First-principles data

the reaction CH3NCH2* → CH3NCH* + H* on Si-terminated TiSi(210) (axes b < c < a) was studied in r2SCAN+rVV10//rev-vdW-DF2 (remark: not checked against measurements), where its energy of reaction with all species adsorbed separately equals 0.25 eV.